Computed values

Q: What does r2SCAN give for P_i diffusion in rock-salt magnesia (path: the lowest for long-range travel, charge +3) (remark: not checked against measurements)?
A: The migration energy ΔE_m is 1.89 eV.

Task: estimate the HSE06 on r²SCAN geometries result for Co_i diffusion in molybdenum monophosphide in P-6m2 (remark: not checked against measurements; a hybrid on so coarse a k-mesh is unreliable in a metal).
Answer: migration energy along [001] 2.16 eV

Q: What does PBEsol give for F migration by the interstitial mechanism in anatase TiO2 in I41/amd (path: the lowest for long-range travel within one plane, charge +1) (remark: not checked against measurements)?
A: The migration energy ΔE_m is 2.44 eV.

Q: What does PBEsol give for the silicon vacancy on the (11-20)-oriented surface of C40-structured VSi2 with both Si and V in the terminating layer (lowest-energy termination, no surface reconstruction) (remark: the same calculation in r2SCAN missed its lab check on pure metals' adatoms; its lowest form is V vacancy plus V on Si's site; may include the magnetism of the slab's underside; uses lower magnetic states in which it wasn't relaxed; this ideal face wouldn't be stable in equilibrium)?
A: The migration barrier along [001] is 1.47 eV, the activation energy for diffusion along [001] (formation + migration), stoichiometric crystal at 300 °C is 2.80 eV, the transition-state energy above the lowest-lying metastable state on the migration path along [001] is 1.41 eV, the energy barrier to migration at right angles to [001] is 1.29 eV, the sum of formation and migration energies for diffusion across [001], stoichiometric composition at 300 °C is 2.62 eV and the migration barrier across [001] relative to the lowest metastable state on the path is 1.23 eV.

Task: estimate the PBEsol result for V_Hf in HfAl in Cmcm (remark: the same calculation in r2SCAN missed its lab check on diffusion in compounds; a lower path may exist).
Answer: migration barrier along b 1.98 eV and E_f + E_m for diffusion along [010], stoichiometric crystal at 300 °C 4.85 eV

Q: What does RPBE give for Si surface vacancy on C49 ZrSi2(130) (Si-terminated) (lowest-energy termination, no surface reconstruction) (remark: the same calculation in r2SCAN missed its lab check on pure metals' adatoms; a lower path may exist; this ideal face wouldn't be stable in equilibrium)?
A: The energy barrier to migration at right angles to [001] is 1.93 eV.

Q: What does PBEsol on r²SCAN geometries give for Ag_i diffusion in titanium disilicide in Fddd (cell setting with a < b < c) (remark: not checked against measurements)?
A: The migration energy along [110] is 0.51 eV, the migration barrier in all three dimensions is 0.67 eV and the E_sol of Ag at the highest saddle point (μ_Ag = E_bulk) is 4.78 eV.

Q: What does r2SCAN give for Al migration by the interstitial mechanism in TaN in P-6m2 (remark: not checked against measurements)?
A: The migration barrier within the (001) plane is 2.75 eV, the upper bound on the migration barrier for three-dimensional diffusion is 4.25 eV and the E_sol of Al at the highest saddle point (μ_Al = E_bulk) is 12.37 eV.